With DFT (PBEsol), we obtain for rock-salt TaC (Fm-3m) (remark: not checked against measurements) a Fermi surface area summed over both spins of 44.1 Å⁻², a mean Fermi velocity of 9.76 ×10⁵ m/s and a density of states at the Fermi level of 0.309 states/(eV atom).
Calculations on D022 Al3Nb (I4/mmm) (D022 structure) with TASK (remark: not checked against measurements) yield a Fermi surface area summed over both spins of 3.76 Å⁻², a mean Fermi velocity of 4.66 ×10⁵ m/s and a density of states at the Fermi level of 0.124 states/(eV atom).
Calculations on Rh with r²SCAN (VASP) (remark: not checked against measurements) yield a Fermi surface area summed over both spins of 93.9 Å⁻², a mean Fermi velocity of 6.94 ×10⁵ m/s and a density of states at the Fermi level of 1.22 states/(eV atom).
Calculations on intermetallic Li2Pd (P6/mmm) with RPBE (remark: not checked against measurements; the lattice has imaginary phonons at 295 K in one or more functionals) yield a Fermi surface area summed over both spins of 23.0 Å⁻², a mean Fermi velocity of 8.86 ×10⁵ m/s and a density of states at the Fermi level of 0.249 states/(eV atom).